Calculated properties

| Formula | Space group | Functional | Remark | Result |
|---|---|---|---|---|
| LuFe2O4 | R-3m, no. 166 | PBE+D3 | D3 may have made this false | local spin moment on Fe 3.34 μB |
| Fe4O5 | Cmcm, no. 63 | PBE+D3 | D3 may have made this false | local spin moment on Fe 3.41 μB; local spin moment on O 0.13 μB |